DFT (r2SCAN) run on CuZr₄ in No. 12 finished: volume per atom = 20.9 Å^3/atom
DFT (PBEsol) run on AlNiIrCo in No. 47 finished: isotropic Poisson ratio (VRH) = 0.320, longitudinal sound velocity vl (polycrystalline) = 5.354 km s⁻¹, polycrystalline shear wave velocity = 2.757 km s⁻¹, Debye temperature derived from elastic moduli = 401.7 K